First-principles data

crystal & space group & case & theory & remark & result \\
\hline
cubic ruthenium monosilicide & Pm-3m & substitutional Ge impurity at the Si site (GeSi) & PBEsol on r²SCAN geometries & not checked against measurements & solution energy (against bulk Ge and bulk Si) 0.94 eV \\
trigonal Al$_3$Ni$_2$ & P-3m1 & substitutional Cd impurity at the Al site (CdAl), the lowest of the inequivalent sites, rich limits set by the pure elements or spontaneous vacancies, ignoring other compounds & PBEsol on r²SCAN geometries & not checked against measurements & solution energy (Ni-rich, Cd from bulk Cd) 0.34 eV; solution energy (Al-rich, Cd from bulk Cd) 1.37 eV \\